At the PET-OMat-S (machine-learned potential) level, the (010) surface of Y2Sc3AlN6 (C2/m) (4.9 Å film) shows a surface energy of 2.4 J/m².